First-principles data

1. digallium trisulfide (Iba2): r²SCAN r2SCAN electronic dielectric constant 5.28; vs experimental value: Ga2S3 (γ, F-43m): electronic permittivity = 5.8 (298 K, infrared reflectivity)